the reaction CH2CH* → C2H2* + H* on Hf/N-terminated HfN(100)
functional: harmonic transition-state theory on RPBE//rev-vdW-DF2
remark: the program warned about an electronic state
log10 of the forward rate constant in s⁻¹ at 200 °C: 2.9
log10 of the forward rate constant in s⁻¹ at 300 °C: 4.6
log10 of the forward rate constant in s⁻¹ at 400 °C: 5.8
lg(k_rev/s⁻¹) at 300 °C, site-normalised, unit coverages: 4.3

amorphous In-Ga-Zn oxide (In:Ga:Zn = 3:1:2), O atom (bonded to 1 Ga and 3 Zn at 1.84 to 2.16 Å), defect-free, quenched sample 4
functional: HSE06 on r²SCAN geometries
remark: such values missed their lab check; a learned potential made the glass
¹⁷O C_Q: -3.83 MHz

tetragonal (P42/nmc) HfO2 with Er on 18.8% of the cation sites and compensating vacancies on 4.69% of the O sites, stress-free, one quasi-random Hf26Er6O61 cell
functional: DFT (PBEsol)
remark: not checked against measurements; the tetragonal cell is distorted, and is tetragonal only on average; the cell is held, and may deform if free; nearer to cubic than to tetragonal
average high-frequency dielectric constant ε_∞: 4.99

a 3-atom Zn cluster on W(110), lowest form found, unreacted with the surface
functional: DFT (PBEsol)
remark: the same calculation in r2SCAN+rVV10 missed its lab check
energy per atom to break the cluster up completely into isolated adatoms on the surface: 0.15 eV
binding energy of one atom to the rest of the adsorbed cluster, relative to an isolated adatom (positive if bound): 0.28 eV
energy per atom relative to the bulk metal: -0.40 eV
average binding energy per atom of the supported cluster, free-atom reference (positive = bound): 1.98 eV

rock salt-type GaN:In (25% of cations), fully relaxed, single Ga36In12N48 SQS
functional: r²SCAN+rVV10
remark: not checked against measurements
cell length a: 4.369 Å

gas-phase reaction Al(OSiMe3)3 → Al(OSiMe3)2 + OSiMe3
functional: r²SCAN-D4//PBE0-D3(BJ)
remark: not checked against measurements
ΔH_diss(298 K) of the bond: 534.5 kJ/mol

GaN(0001), with three F for every four top Ga atoms, reaction Ga* + F* + SiCl4(g) → GaCl* + SiFCl3(g) at a top Ga atom (originally bonded to 3 N and 3 F), cell area 1.40 nm²
functional: RPBE//r²SCAN+rVV10
remark: not checked against measurements; the polar slab has an unscreened field
reaction energy for uptake of the ligand: -0.77 eV

clean, distorted cubic TaN(100) surface, C atom (bonded to 2 O and C, and to N of the surface) of intact adsorbed acetic acid, adsorption density 0.65 nm⁻²
functional: r²SCAN on r²SCAN+rVV10 geometries
remark: the thin slab distorts; the surface is metastable, as it has a lower form; at best metastable, as a reacted form is lower
ground-state q_Bader(C): 1.31 e
QTAIM charge of C in the presence of the core hole, including the hole's charge: 0.16 e
screening electrons gained by the adsorbate with the core hole (Bader count, which overstates charge transfer): 0.98

(101) surface of α-cristobalite SiO2 with 4.9 Q³ silanols per nm², reaction O-InMe2* + NH2 → O-InMe(CH2)* + NH3 (hydrogen abstraction by a radical; following O-H* + InMe3 → O-InMe2* + CH4; the grafted In is bonded to one O and one OH of the surface), simulation cell of area 1.63 nm²
functional: r²SCAN+rVV10
remark: not checked against measurements; depends by tenths of an eV on whether the radical is hydrogen-bonded; depends on whether the radical takes a hydrogen bond
barrier height ΔE‡ referenced to the adsorbed reactant state: 0.41 eV
energy of the transition state with respect to the infinitely separated reactants: 0.16 eV
reverse activation barrier E_a,r with respect to the adsorbed products: 0.62 eV
overall ΔE‡ including the desorption step (greatest rise from any state to any that follows it): 0.41 eV

gas-phase dissociation Ge(allyl)Me3⁺ → GeMe3 + allyl⁺
functional: ωB97M-V//ωB97X-D3(BJ)
remark: not checked against measurements
fragmentation energy at 0 K: 2.85 eV

gas-phase reaction Al(CH2CHCH2)Cl2 → AlHCl2 + CH2CCH2
functional: ωB97M(2)//PBE0-D3(BJ)
remark: not checked against measurements
molar reaction enthalpy at 298 K: 169.0 kJ/mol

electron-induced ion-pair dissociation of gaseous Fe(CO)4 into CO⁺ and Fe(CO)3⁻
functional: PBE0-D3(BJ)//ωB97X-D3(BJ)
remark: not checked against measurements; a ground state's spin is unsure
0 K thermochemical threshold energy: 13.84 eV

Rh2Si (space group Pnma), (102) surface, outer planes as cut: Si/Si/Si/Rh at depths of 0.0/0.1/0.2/0.4 Å, axes: 5.5 × 3.9 × 7.4 Å
functional: RPBE//rev-vdW-DF2
remark: not checked against measurements
work function: 4.58 eV

rubidium-intercalated graphite (RbC8), r²SCAN geometry, a < b < c setting
functional: PBEsol + Boltzmann transport with a constant mean free path
remark: the same calculation in r2SCAN missed its lab check; so anisotropic that a polycrystal's value can lie far from the mean
normal Hall coefficient at 295 K (low field along a, negative for n-type conduction): -11.8 ×10⁻¹⁰ m³/C
weak-field ordinary Hall coefficient at 295 K with the magnetic field along the b axis: 0.005 ×10⁻¹⁰ m³/C
ordinary weak-field Hall coefficient at 295 K with the field along the c axis (negative for electron-like carriers): 1.07 ×10⁻¹⁰ m³/C
295 K ordinary Hall coeff. (low field, avg. over directions, − for electrons, + for holes): -3.56 ×10⁻¹⁰ m³/C

trigonal Te, tantalum in an interstitial position
functional: HSE06 hybrid DFT
remark: an unsure finite-size correction; a lower state may be missing; spin-orbit coupling matters here, and is left out; less sure for a partly filled d or f shell; this method missed its lab check
(+2/0) thermodynamic transition level above the valence band edge: 0.45 eV
(+2/0) thermodynamic transition level below the conduction band edge: 0.27 eV
(0/−1) thermodynamic transition level above the valence band edge: 0.51 eV
(0/−1) thermodynamic transition level below the conduction band edge: 0.21 eV

O-vacancy defect near the interface between Al2O3 and GaN(0001), 1.7 Å deep in a-Al2O3 on N-face GaN (000-1), interface 2, 3 Al neighbours, Fermi level at the GaN valence-band maximum, chemical potential from the O2 molecule
functional: r2SCAN meta-GGA
remark: one site in one model; the defect moves or rebonds away from this site; not checked against measurements
defect formation energy in charge state 0: 6.27 eV